First-principles data

1. perovskite caesium calcium hydride (110) (#221): r2SCAN+rVV10 surface energy 0.6 J/m²
2. inverse spinel Mg2TiO4 (Imma): HSE06 (on a learned potential's structures, which DFT didn't relax again where its forces were small, with any size correction from that potential's own relaxations, and in HSE06's lattice) migration barrier for interstitial H along the easiest path, by HSE06 0.26 eV
3. nickel rhodium oxide Ni3Rh3O8 (#212): r²SCAN (remark: the magnetic order is undecided) largest atomic moment 1.62 μB, magnetisation 0.24 T, size of the spin polarisation at Fermi level 100 %
4. nickel cobalt oxide Ni10Co5O16 (#166): r2SCAN+U (remark: the magnetic order is undecided) net moment 0.0 μB per atom